Simulation summary

| Compound | Symmetry | System | Theory | Remark | Result |
|---|---|---|---|---|---|
| Al₂Ni₂MgO₇ | C2/c | - | PBE+U | - | largest spin moment on one atom 2.080 μB |
| Al₂WTi | Pmmm | shear strain of +2.25% between the [001] and [010] directions | EAM (force field) | - | energy relative to the unstrained cell 0.938 meV/atom; shear stress 0.769 GPa |
| InYSc₄N₆ | Pm | - | MACE-MPA-0 (machine-learned potential) | without LO-TO splitting | highest zone-center phonon frequency 615 cm-1 |
| TiSnPb₂O₆ | Pmm2 | - | SevenNet-l3i5 (machine-learned potential) | - | volume 13.8 Å³/atom |
| Al₂GaAs₃ | P3m1 | +2% equibiaxial strain in (112̄0) | PET-OMAD-S (machine-learned potential) | - | energy relative to the unstrained cell 7.627 meV/atom; mean in-plane stress, positive in tension 2.629 GPa |
| GaLuO₃ | P6₃/mmc | - | GGA-PBE | - | formation energy -2.78 eV/atom |
| ordered W₀.₇₅Mo₀.₂₅S₂ | Imm2 | +2.25% biaxial strain in (010), no Poisson relaxation | LDA | - | hole mass (harmonic mean over directions) 0.587 m_e |
| elpasolite cesium silver indium chloride | - | +4.5% equibiaxial strain in (001) | GLLB-SC | - | calculated band gap 2.49 eV |